Simulation summary

PBE run on Al4Ir3Rh [No. 229] finished: lowest optical phonon at the zone centre (negative if imaginary) = 120.3 cm⁻¹